Computed values

formula	case	functional	remark	result
reaction Rh(acac)(cod)* → Rh(CH3C(O)CHC(CH2)O)(cod)* + H* on Rh(211) precovered with 5.6 Al per nm²	1.78 nm² cell, acac: acetylacetonate, cod: 1,5-cyclooctadiene	rev-vdW-DF2	this method missed its lab check on clean surfaces' barriers; it may split as it lands	activation barrier from the adsorbed reactant 0.53 eV
the reaction CO* → C* + O* on Ru(0001) precovered with 11.8 F per nm²	1.02 nm² cell	optB88-vdW//rev-vdW-DF2	the same calculation in rev-vdW-DF2 missed its lab check on clean surfaces' barriers; the barrier may be far too high, as the path may not begin at the reactant's lowest pose	activation barrier from the adsorbed reactant 3.78 eV; reverse activation barrier from the separately adsorbed products 1.89 eV; energy of the transition state relative to the gas-phase reactant 2.36 eV; energy of the transition state less that on the clean surface, both relative to the gas 2.22 eV
H scission step SiH3OC(CH3)(CHC(CH3)(O))* → SiH2OC(CH3)(CHC(CH3)(O))* + H* on the (100) facet of Ir	-	rev-vdW-DF2	this method missed its lab check; a lower, chelated state may have been missed; it probably has a faster way to split; the saddle is mainly another motion than the bond's breaking	activation barrier from the adsorbed reactant 0.14 eV
loss of one F atom from adsorbed MoF6 to the Mo(110) surface, leaving MoF5* and F*, at a CH3 precoverage of 3.6 per nm²	surface cell area 1.12 nm²	RPBE//rev-vdW-DF2	it may split as it lands; the saddle is mainly another motion than the bond's breaking; further bonds break past the saddle	activation barrier from the adsorbed reactant 0.53 eV